FeMn2Cl6 (Pnnm, orthorhombic)
functional: r2SCAN+U+rVV10
maximum altermagnetic spin splitting: 0.45 eV
mean altermagnetic band splitting: 0.094 eV
energy gain of the most stable altermagnetic configuration over the lowest non-altermagnetic one: 10.4 meV per magnetic atom

Ba2MnS3 (C2221)
functional: r2SCAN
maximum altermagnetic spin splitting: 0.15 eV
mean altermagnetic band splitting: 0.036 eV
energy gain of the most stable altermagnetic configuration over the lowest non-altermagnetic one: 1.1 meV per magnetic atom

Fe2HgS4 (I-42m, tetragonal)
functional: r2SCAN
maximum altermagnetic spin splitting: 0.28 eV
mean altermagnetic band splitting: 0.038 eV
energy gain of the most stable altermagnetic configuration over the lowest non-altermagnetic one: 12.5 meV per magnetic atom

Ag2Co2SnSe5 (C2)
functional: r2SCAN
maximum altermagnetic spin splitting: 0.32 eV
mean altermagnetic band splitting: 0.061 eV
energy gain of the most stable altermagnetic configuration over the lowest non-altermagnetic one: 7.9 meV per magnetic atom

Cr2LiF6 (P4_2nm, tetragonal)
functional: r2SCAN+U
maximum altermagnetic spin splitting: 0.04 eV
mean altermagnetic band splitting: 0.017 eV
energy gain of the most stable altermagnetic configuration over the lowest non-altermagnetic one: 1.1 meV per magnetic atom

CuAgRbF6 (C2/c, monoclinic)
functional: r2SCAN
maximum altermagnetic spin splitting: 0.13 eV
mean altermagnetic band splitting: 0.031 eV
energy gain of the most stable altermagnetic configuration over the lowest non-altermagnetic one: 10.5 meV per magnetic atom

VF2 (P21212)
functional: r2SCAN+U
maximum altermagnetic spin splitting: 0.05 eV
mean altermagnetic band splitting: 0.009 eV
energy gain of the most stable altermagnetic configuration over the lowest non-altermagnetic one: 0.0 meV per magnetic atom

FeLiO2 (Pnnm, orthorhombic)
functional: r2SCAN+U
maximum altermagnetic spin splitting: 0.62 eV
mean altermagnetic band splitting: 0.135 eV
energy gain of the most stable altermagnetic configuration over the lowest non-altermagnetic one: 88.6 meV per magnetic atom

AlFeCa2O5 (Ima2, orthorhombic)
functional: r2SCAN+U
maximum altermagnetic spin splitting: 0.05 eV
mean altermagnetic band splitting: 0.010 eV
energy gain of the most stable altermagnetic configuration over the lowest non-altermagnetic one: 3.2 meV per magnetic atom

NaFeO2 (Pna21)
functional: r2SCAN+U
maximum altermagnetic spin splitting: 0.21 eV
mean altermagnetic band splitting: 0.022 eV
energy gain of the most stable altermagnetic configuration over the lowest non-altermagnetic one: 63.5 meV per magnetic atom

Cu2TlO4 (C2/c, monoclinic)
functional: r2SCAN
maximum altermagnetic spin splitting: 0.34 eV
mean altermagnetic band splitting: 0.085 eV
energy gain of the most stable altermagnetic configuration over the lowest non-altermagnetic one: 2.4 meV per magnetic atom

MnSbO3 (Pnma)
functional: r2SCAN+U
maximum altermagnetic spin splitting: 0.23 eV
mean altermagnetic band splitting: 0.036 eV
energy gain of the most stable altermagnetic configuration over the lowest non-altermagnetic one: 0.0 meV per magnetic atom